Within PBEsol, harmonic, NaAgBi2S4 (C2) is found to have a PBEsol average force constant of silver of 34 N/m.